DFT-HSE06 gives PtCo3 (Imm2, No. 44) an electronic DOS in a window of about ±0.2 eV centered on the Fermi energy of 0.358 states/eV per atom, a spin polarization near the Fermi level of -36.71 % and a maximum spin magnetic moment on a single atom of 2.144 Bohr magnetons.

HSE06+D3 predicts that C5H8O3S2 (P21/c, No. 14) (at 1 GPa) has a calculated VBM–CBM gap of 4.1 eV.